DFT results

When HfNiBi (F-43m, #216) (-1.5% equibiaxial strain in (110)) is calculated with mBEEF, the near-Fermi-level density of states (DOS, window half-width ≈ 0.2 eV) is 0.544 states/eV per atom, the Fermi-surface average of vF is 5.066 10⁵ m/s, the ΔE vs. the undeformed cell is 4.719 meV atom⁻¹ and the average in-plane stress (tensile positive) is -2.608 GPa. When CsNa2YCl6 (R3, #146) is calculated with DFT (PBEsol), the lowest zone-centre optic mode frequency (negative when imaginary) is 37.03 cm⁻¹, the one-third of the trace of the high-frequency dielectric tensor is 2.703, the static refractive index n(0) averaged over directions is 1.644 and the birefringence (ne − no) is -0.006. When Pb4SnTe5 (I4/mmm, #139) is calculated with optB88-vdW, the mh* (harmonic average over directions) is 0.113 m₀. When LiBa4CuC2O10 (I-42m, #121) (+1.5% uniaxial strain parallel to [100]) is calculated with HSE06 hybrid DFT, the cell length c is 15.19 Å, the theoretical density is 5.213 g/cm³, the nearest-neighbor distance averaged over all atoms is 1.803 Å, the shortest center-to-vertex distance in the O coordination polyhedron is 1.277 Å, the longest O–neighbour distance in the first coordination sphere is 1.845 Å and the mean ε_trans is -0.344 %. We ran HISS+SOC on SrLiAs (P-6m2) and found that its lowest zone-centre optic mode frequency (negative when imaginary) is 100.1 cm⁻¹. When Al2Y (I4/mmm, #139) is calculated with DFT-LDA, the volume is 20 Å3/atom. When BaZnGa2Al (I-4m2, #119) ([001] axis strained by +2%, remaining dimensions unchanged) is calculated with PET-MAD-S 1.6 (machine-learned potential), the lowest zone-centre optic mode frequency (negative when imaginary) is 63.89 cm⁻¹. We ran HISS on TlIn3H4Te4 (P1, #1) and found that its theoretical minimum direct band gap is 1.839 eV. When NaCuC2 (P4/mmm, #123) is calculated with HSE06 hybrid DFT, the theoretical Eg is 2.2 eV. When Hg2Mg3ZnS6 (Cm, #8) is calculated with r2SCAN meta-GGA, the volume is 23 Å3/atom. When AlBAsSb (R3m, #160) (at a pressure of 8 GPa) is calculated with SevenNet-0 (machine-learned potential), the volume is 18 Å3/atom. When B20 RuGe (+2% uniaxial strain parallel to [111]) is calculated with BEEF-vdW (remark: without LO-TO splitting), the top zone-centre optical mode is 285 cm⁻¹.